Crystal  Space group  Method  net spin moment [μ_B/atom]
CuMg(OH)4  Pm  r2SCAN+D3  0.00